Calculated properties

| compound | functional | result |
|---|---|---|
| cubic ZnSe(110)/orthorhombic CuSbS2(001) | r²SCAN+rVV10 | W_sep 0.264 J m⁻²; d_min (film–substrate) 2.54 angstrom; interfacial dipole energy -0.365 eV |
| P63/mcm Ti5Si3(0001) on R-3m PdCoO2(0001) | r²SCAN+rVV10 | W_sep 5.73 J m⁻²; d_min (film–substrate) 2.38 angstrom; Φ(Ti5Si3) − Φ(PdCoO2) -1.27 eV |